Compound, Space group, System, Functional, Remark, Result, experiment
MnAgCuAl, #216, -1% biaxial strain in the (001) plane, mBEEF, -, DOS within ~0.2 eV of EF 0.343 states/eV per atom; ⟨vF⟩ 8.050 10⁵ m/s; spin polarization near EF -24.77 %; maximum spin magnetic moment on a single atom 3.966 μB, -
YInHf2O7, #74, -, r2SCAN meta-GGA, -, ρ_calc 7.954 g/cm3; lattice parameter along the a axis 7.256 Å; lattice constant b 7.450 Å; unit-cell parameter c 10.39 Å, -
In2SnS, #25, -, SevenNet-0 (machine-learned potential), doubtful: it relaxed to a cell whose proportions differ from the given one's by over 8%, relative energy E_rel (reference: I-42d ordering) 4.458 meV/atom, -
Al3LuSc2O9, #156, -, DFT (PBEsol), -, me* 0.80 m_e, -
FeSn4, P4/mcc, +1% biaxial strain in the (001) plane, HSE06 hybrid DFT, -, calculated bandgap 0.00 eV, -
CaMnCl4, P2/m, -, r2SCAN+rVV10, -, lattice parameter along the a axis 5.793 Å; lattice constant b 3.852 Å; unit-cell parameter c 6.699 Å; ρ_calc 2.631 g/cm3; average nearest-neighbor distance ⟨dNN⟩ 2.578 Å; angle between the a and c axes of the conventional cell 90.39 deg, -
Ba2FePbO6, #225, at 9 GPa, LDA+U+SOC, not the ground state, net magnetic moment μ 0.40 Bohr magnetons per atom, -
Zr2FeZn3, #194, -, r2SCAN meta-GGA, doubtful, lowest zone-centre optic mode frequency (negative when imaginary) -199.1 cm-1, -
8H-ZnS, P63mc, +1.2% biaxial strain in the (11-20) plane, DFT (PBEsol), -, harmonic mean of the directional hole effective masses 0.417 m_e; strain energy per atom 2.154 meV/atom; mean in-plane stress (negative in compression) 1.655 GPa, "unstrained ZnS (phase not stated): hole mass 0.58 m_e (300 K, zincblende and wurtzite not distinguished)"
K2NaTa3O9, #164, -2.4% biaxial strain in the (0001) plane, MACE-MPA-0 (machine-learned potential), -, strain energy per atom 15.06 meV/atom; mean in-plane stress (negative in compression) -7.863 GPa, -
ordered PbS0.25Te0.75, #166, +3% biaxial strain in the (0001) plane, r2SCAN meta-GGA, -, harmonic mean of the directional hole effective masses 0.149 m_e; strain energy per atom 11.39 meV/atom; mean in-plane stress (negative in compression) 1.824 GPa, -
C2H6Cl2SO, #4, at 4 GPa, DD-r2SCANH, -, calculated smallest valence-to-conduction band gap at the same k-point 4.749 eV, -
Ta7NbAu4, I4mm, -, r2SCAN meta-GGA, -, lattice parameter along the a axis 4.754 Å; unit-cell parameter c 18.78 Å; ρ_calc 16.80 g/cm3; average nearest-neighbor distance ⟨dNN⟩ 2.825 Å, -
LaPdZn, Pnma, +2% uniaxial strain along [001], HSE12s, -, DOS within ~0.4 eV of EF 0.513 states/eV per atom, -
As3SbSTe5, #160, -, HSE06+D3(BJ), -, calculated bandgap 0.24 eV, -
Zr4AlIn, Cm, -, HSE06 hybrid DFT, -, calculated bandgap 0.00 eV, -